First-principles data

When O vacancy with added F near the amorphous Al2O3/amorphous InGaZnO4 interface (0.6 Å from interface 1 on the amorphous Al2O3 side) is calculated with DFT (r2SCAN) (remark: one site in one model; a lower structure may be missing; not checked against measurements), the Eb (positive if bound) vs. interstitial F 4.2 Å into amorphous Al2O3, EF at the valence band maximum of amorphous InGaZnO4 is 0.81 eV, the F binding energy relative to interstitial F 4.2 Å into a-Al2O3, positive if bound, EF at midgap of a-InGaZnO4 is 0.81 eV and the binding energy relative to interstitial F 4.2 Å into amorphous Al2O3, bound positive, Fermi level at the amorphous InGaZnO4 conduction band edge is 0.81 eV. We ran scalar-relativistic r2SCAN on a pair of neutral Mg and Ar atoms in vacuum (minimum-energy electronic state among those found) and found that its excitation energy from the lowest to the next electron configuration found at 0.7 Å is 0.50 eV, its excitation energy from the lowest to the next electron configuration found at 0.8 Å is 0.88 eV and its excitation energy from the lowest to the next electron configuration found at 0.9 Å is 0.96 eV. We ran r2SCAN+rVV10 on the etch step (*Ge)2(*GeH)GeF + HF(g) → (*Ge)2GeF2 + *GeH2 (HF breaking the Ge-Ge dimer bond) on H-terminated Ge(100)-(2×1) (one H per dimer atom) (supercell cross-section 1.28 nm²) (remark: its k-points omit Γ, so the gap may be too wide) and found that its vacuum-referenced highest occupied eigenvalue of the slab prior to the step is -5.22 eV and its slab LUMO energy vs. vacuum before the reaction step is -3.83 eV. We ran r2SCAN+rVV10 on an O dangling bond (backed by one Si) near the interface of SiO2 on the polar faces of 4H-SiC (3.3 Å into the amorphous SiO2 from interface 1, the Si face, (0001), of 4H-SiC against SiO2, total charge 0, reaction: O-H + H′2 → O-H′ + HH′) (remark: one path at one site in one model; the same calculation in HSE06 missed its lab check) and found that its forward activation energy is 3.08 eV, its barrier height for the reverse reaction is 3.12 eV and its total-energy change from initial to final state is -0.05 eV. When the reaction [C4H10O3P]* + Mo(cht)(CO)3 → [C4H10O3P]Mo(cht)(CO)2* + CO (Mo(cht)(CO)3 = tricarbonyl(cycloheptatriene)molybdenum) at a full inhibitor layer of butylphosphonic acid (bound by BuPO3H2 + OH* → PC4H10O3* + H2O; 3.4 per nm²), less one molecule per cell, on OH-terminated amorphous SiO2 (4.1 OH nm⁻²) (simulation cell cross-section 1.45 nm²) is calculated with optB88-vdW//r2SCAN+rVV10 (remark: not checked against measurements; an unconfirmed saddle; one patch of a glass that a learned potential made; the slab has a lower form), the energy of the transition state with respect to the separated reactants is 0.31 eV and the surface reaction barrier starting from the adsorbed state is 1.34 eV. We ran ωB97M-V/SMD//B3LYP-D4 on Mo–O bond cleavage in MoO2(OH)-OMoO2OH (a cluster model of MoO3) by HF2⁻ in aqueous solution (3 additional explicit water molecules, 1 M etchant, pathway in which the metal first binds the incoming group) (remark: this method missed its lab check; rough, as its top isn't a saddle; the metal has fewer neighbors than in many solids, so may react far more easily than its film; the metal may hold too few waters; ωB97M-V's barriers on metals are below measured ones; forms with a further bridge, which can be much lower, were left out) and found that its ΔG‡(25 °C, largest rise from reactants or any earlier minimum) is 42.3 kJ mol⁻¹ and its log₁₀(k_TST/s⁻¹) per bond (25 °C, [etchant] = 1 M) is 5.4. When F loss from SiCl3F* to give SiCl3* and F* on Si-terminated C49-TiSi2(021) (a axis shortest, b axis longest) is calculated with harmonic transition-state theory on RPBE//rev-vdW-DF2 (remark: DFT didn't follow the whole path; the reactant is unbound in this method, so this means little), the log10 of the forward rate constant in s⁻¹ at 200 °C is 3.0, the log10 of the forward rate constant in s⁻¹ at 300 °C is 4.5 and the log10 of the forward rate constant in s⁻¹ at 400 °C is 5.7. We ran r2SCAN+rVV10 on the reaction O-H* + SiCl4 → O-SiCl3* + HCl (first ligand exchange) on amorphous InGaZnO4 with 6.9 OH per nm² (1.16 nm² cell) (remark: one patch of a glass that a learned potential made) and found that its position of the slab's highest filled level on the vacuum scale prior to the reaction step is -5.86 eV, its energy of the slab's lowest unoccupied state relative to the vacuum level before reaction is -3.99 eV and its Δμ⊥ per cell (TS minus unreacted surface, positive toward vacuum) is -0.43 e Å. When coherently strained Ir on Ti(0001) (1 ML) is calculated with r2SCAN+rVV10 (remark: the slab's magnetism may be an artefact), the work function Φ is 4.64 eV, the shortest distance between the first layer and substrate Ti atoms is 2.55 Å, the surface-layer spin moment per atom, magnitude, from Hirshfeld analysis is 0.00 μ_B and the top-layer d-band center, εd − EF is -1.89 eV. We ran r2SCAN + Landauer transport on Ni at the Σ9 (221)[1-10] symmetric tilt grain boundary in fcc Cu (substituting for Cu, 1.3 solute atoms per nm²) (remark: this method missed its lab check on pure metals' clean boundaries; the solute hardly binds there; the solute's site lies off the boundary plane; may not be converged) and found that its RA_doped − RA_clean is 0.018 fΩ m², its resistance-area product is 0.267 fΩ m², its electron reflection coefficient R (mean) is 23.3 % and its Landauer conductance per unit cross-sectional area is 0.8732 ×10¹⁵ S/m². We ran LAK + Boltzmann transport on molybdenum (110) surface (bcc) with one chemisorbed or physisorbed fluorine atom per cell (A = 112 Å² per surface cell) (remark: the same calculation in r2SCAN missed its lab check) and found that its surface diffuseness 1 − p (0 = fully specular) is 0.261, its Δρ·d per surface, thick-film limit, averaged over current directions is 2.84 μΩ cm nm, its thickness-normalised excess resistivity Δρ·d for one surface of a thick film, current in the [001] direction is 3.26 μΩ cm nm, its thickness-normalised excess resistivity Δρ·d for one surface of a thick film, current in the [1-10] direction is 2.42 μΩ cm nm, its non-specular (diffuse) scattering cross section per defect is 18.8 Å² and its added resistivity × thickness versus the clean surface, scaled to one defect per nm² is 2.05 μΩ cm nm. We ran LAK on r2SCAN geometries on an O atom (bonded to 1 In and 2 Ga at 1.90 to 2.06 Å) in a-InGaO (In:Ga = 2:1) (non-defective cell, melt-quench realization 2) (remark: such values missed their lab check; a learned potential made the glass) and found that its ¹⁷O quadrupolar coupling constant C_Q is 4.47 MHz.